Calculated properties

We ran r2SCAN on GaPtZr (space group #194) (uniaxially strained by -0.75% along [11-20]) and found that its lowest optical phonon at the zone centre (negative if imaginary) is 37.50 cm⁻¹.